Calculated properties

## orthorhombic Sr2Si (space group Pnma), (101) surface, ending in Sr over Si, from the bulk band edges
hybrid DFT (HSE06) results
electron affinity: 1.98 eV